Formula & Symmetry & experimental value & Theory & Result \\
\hline
β-Al2TiO5 & - & refractive index 2.04 (orthorhombic, at 589 nm, greatest principal value) & HSE06+BSE & E_B of the lowest-lying direct exciton 1.096 eV; E_opt (first bright exciton) 3.917 eV; refractive index at 589 nm including excitonic effects 2.054 \\
Zr2NbVO8F2 & Cm & - & DFT-PBEsol & theoretical E_gap 3.0 eV \\